At the HSE06 on r2SCAN geometries level, an O atom (bonded to 4 Zn; 3.16 Å from the defect) at interstitial H (charge -1; as a hydroxyl; nearest metals Zn at 2.5 Å, Ga at 2.6 Å, Zn at 2.6 Å, Ga at 2.8 Å and In at 2.8 Å) in non-crystalline InGaZnO$_4$ formed by cooling at 270 kelvin per picosecond (remark: such values missed their lab check; a learned potential made the glass; it may ionize in a larger cell; metals trap two of the electrons, and in HSE06 such forms are almost never as stable as charge +1) shows a ¹⁷O quadrupole coupling constant (C_Q) of -2.67 MHz.